DFT results

r2SCAN predicts that the (10-10) surface plane of hexagonal tungsten monocarbide in #187 (WC prototype, asymmetric 17.7 Å slab optimized with 1×1 periodicity, cut across a 1.68 Å interplanar gap, one side ending in C and the other in W) has a workfunction (on the side cut with C outermost) of 5.40 eV and a workfunction (on the side cut with W outermost) of 4.81 eV. HSE06 on r2SCAN+rVV10 geometries predicts that zinc blende AlN doped with 16.7% Gd on the cation sites (fully relaxed Al40Gd8N48 supercell, one special quasi-random structure) (remark: not checked against measurements) has an E − Ewz of 79.1 meV per formula unit. RPBE predicts that half-Heusler MgPtSb in F-43m has an a of 6.406 Å. When it is measured, a = 6.263 Å (filled zincblende type). r2SCAN+rVV10 predicts that the reaction MoF6 → MoF5* + F* at a full inhibitor layer of butylphosphonic acid (bound by BuPO3H2 + OH* → PC4H10O3* + H2O; 3.4 per nm²), less one molecule per cell, on amorphous SiO2 with 4.1×10¹⁴ OH/cm² (in-plane cell area 1.45 nm²) (remark: an unconfirmed saddle; one patch of a glass that a learned potential made; the slab has a lower form) has a q_Bader of the reacting O atom at the transition state of -1.55 e, a q_Bader of the reacting Si atom at the transition state of 3.37 e, a q_Bader of the reacting Mo atom at the transition state of 3.15 e and a q_Bader of the reacting F atom at the transition state of -0.71 e. r2SCAN+rVV10 gives one Sb atom on free-standing monolayer 1H-WS2 with one S vacancy in the upper face (at the transition state for passing through) a height relative to the layer mid-plane (negative below) of -0.86 Å, a Bader charge of Sb of 0.34 e, an atomic moment of antimony by Hirshfeld analysis of 0.03 μB, a spin moment of the whole cell (N↑ − N↓) of 1 μB, a shortest Sb-S distance of 2.29 Å and a shortest Sb-W distance of 2.57 Å. HSE06 on r2SCAN+rVV10 geometries gives ZrO2:(Nb,N) in the polar Pca2₁ phase, 12.5% cation-site Nb and 6.25% anion-site N (cell relaxed to zero stress, single Zr28Nb4O60N4 SQS, all units switched together through Pbcm, oxygen penetrating the cation planes) (remark: not checked against measurements) an energy barrier to polarisation reversal, ΔEb of 139.6 meV per formula unit. PBEsol + Kubo-Greenwood gives a-PtAl (quenched from the liquid, stationary atoms) (remark: the same calculation in r2SCAN missed its lab check on glasses; a learned potential made the glass) a residual resistivity of 132 uOhm cm. r2SCAN on r2SCAN+rVV10 geometries predicts that the adsorbed product of the step HfCp(NMe2)3 → Hf(C5H5)(NMe2)2* + NMe2* on clean monoclinic HfO2(-111) surface (surface concentration Γ = 0.76 nm⁻²) (remark: the product may have lower forms) has a ΔVL on adsorption with respect to the adsorbate-free substrate of -0.77 eV. PBEsol gives orthorhombic YNiAl3 in #62 (r²SCAN meta-GGA geometry, axes labelled c, a, b from longest to shortest) a ballistic conductance per unit area across the (001) plane of 0.236 ×10¹⁵ S/m², a ballistic conductance per unit area across the (100) plane of 0.288 ×10¹⁵ S/m², a ballistic conductance per unit area across the (010) plane of 0.604 ×10¹⁵ S/m², a ballistic conductance per unit area across the (110) plane of 0.555 ×10¹⁵ S/m², a ballistic conductance per unit area across the (101) plane of 0.281 ×10¹⁵ S/m² and a ballistic conductance per unit area across the (011) plane of 0.574 ×10¹⁵ S/m². rev-vdW-DF2 predicts that surface-bound SiCl3F on silicon-terminated Mo5Si3(110) (remark: this method missed its lab check on binding energies) has a ΔG of adsorption at 200 °C and a pressure of 10 Pa, harmonic adsorbate model of 0.83 eV, a ΔG of adsorption at 300 °C and a pressure of 10 Pa, harmonic adsorbate model of 1.06 eV and a ΔG of adsorption at 400 °C and a pressure of 10 Pa, harmonic adsorbate model of 1.30 eV. dielectric-dependent range-separated hybrid r2SCAN gives vanadium on W's site beside a vacancy of S in free-standing monolayer 2H-WS2 (remark: such values missed their lab check) a donor level (+/0) above Ev of 0.12 eV, a donor ionization energy (+/0) of 2.81 eV, a vacuum-aligned ε(+1/0) of -6.31 eV, an acceptor ionization energy (0/-) of 1.13 eV, an acceptor level (0/-) below Ec of 1.80 eV and a vacuum-aligned ε(0/-1) of -5.30 eV. r2SCAN+rVV10 gives monoclinic P21/c Hf0.5Zr0.5O2 with 6.25% cation-site Sm doping and 1.56% of O sites vacant for charge compensation (fully relaxed Hf15Zr15Sm2O63 supercell, one special quasi-random structure) (remark: not checked against measurements) an energy referenced to the polar Pca21 structure of -20.6 meV per formula unit.